DFT results

Ca3Fe2O9Pb in P-3m1, at the lattice parameters of Ba3Fe2PbO9 | HSE06 | theoretical band gap: 0.00 eV
Cu2CdSnSe3Te in Amm2 | r2SCAN | theoretical band gap: 0.00 eV
CoCuNb2 in I4/mmm | r2SCAN | lattice constant a: 3.822 Å | lattice constant c: 15.78 Å | density: 8.886 g/cm³ | mean distance to the nearest neighbour: 2.572 Å | shortest distance from Nb to its first shell of neighbours: 2.498 Å | longest distance from Nb to its first shell of neighbours: 3.018 Å
CrN3NbZr in I4mm | PBEsol | net moment: 0.37 μB per atom
BaMgNi5P2 in P4/mmm, under uniaxial strain of +0.5% in the [110] direction | PBEsol | volume: 15.1 Å³ per atom
D019 Fe3Ga, +1.5% biaxial strain parallel to (0001) | CHGNet 0.3.0 (machine-learned potential) | energy relative to the unstrained cell: 2.657 meV/atom | mean in-plane stress, positive in tension: 2.103 GPa
AsBa4Br5 in Immm | SOGGA | volume: 38.4 Å³ per atom
CoNi3 in I4/mmm | PBEsol | energy of formation: 0.00 eV per atom
H7NSSi2 in Cc | HSE06 | mean electron mass: 0.68 electron masses
XeF4 in I4/m, at 4 GPa | PBEsol+D3(BJ) | volume: 13.3 Å³ per atom
Co4InU in F-43m | LDA | net moment: 0.00 μB per atom
NaS4U in R-3m | r2SCAN | theoretical band gap: 0.00 eV